DFT results

1. Ti$_{2}$NbAl$_{5}$ (Pmm2, orthorhombic): DFT (PBEsol) DOS within ~0.2 eV of E$_{F}$ 0.497 states/eV per atom, isotropic shear modulus μ (Hill approximation) 83.40 GPa, Young's modulus (Voigt–Reuss–Hill average) 204.4 GPa, Poisson's ratio (Hill) 0.226, polycrystalline longitudinal sound velocity 7.430 km s⁻¹, transverse elastic wave velocity in the polycrystal 4.422 km s⁻¹